* monoclinic gallium sesquioxide, Li(Ga)–Be(Ga) pair, -2 charge state, spin-1/2, at Ga sites with 4 and 6 O neighbors at average distances of 1.84 and 2.00 Å respectively, near-C1 symmetry: HSE06 total spin-up minus spin-down population of the Be atoms -0.01 electrons, total spin-up minus spin-down population of the Ga atoms -0.01 electrons, total spin-up minus spin-down population of the Li atoms 0.00 electrons, total spin-up minus spin-down population of the O atoms 1.02 electrons
* α-gallium mononitride, point defect Be(Ga), S = 1/2 center, net charge 0, symmetry ~C3v: DD-PBE0 on HSE06 geometries total spin-up minus spin-down population of the Be atoms 0.01 electrons, total spin-up minus spin-down population of the Ga atoms -0.01 electrons, total spin-up minus spin-down population of the N atoms 1.00 electrons
* c-diindium trioxide, point defect Be(In), net charge 0, electron spin 1/2, host In site with 6 bonds to O averaging 2.19 Å, symmetry close to C1: HSE06 (remark: a lower, rearranged state exists) total spin-up minus spin-down population of the Be atoms 0.00 electrons, total spin-up minus spin-down population of the In atoms -0.02 electrons, total spin-up minus spin-down population of the O atoms 1.03 electrons
* 4H-carborundum (P63mc), F(C)–Be(Si) pair, 4H host, Si-sublattice h site and C-sublattice k site, 0 charge state, spin-1/2, near-C1 symmetry: PBEsol on HSE06 geometries (remark: this charge is never the stable one) total spin-up minus spin-down population of the Be atoms 0.03 electrons, total spin-up minus spin-down population of the C atoms 0.23 electrons, total spin-up minus spin-down population of the F atoms 0.10 electrons, total spin-up minus spin-down population of the Si atoms 0.64 electrons